[r²SCAN+rVV10] Ba₃O₁₄ (C2/m, #12) (remark: with most of the surface rearranged): fraction of the Wulff shape covered by the predominant {hkl} family = 57 %, elongation of the equilibrium crystal shape = 1.03, Wulff shape sphericity Ψ = 0.76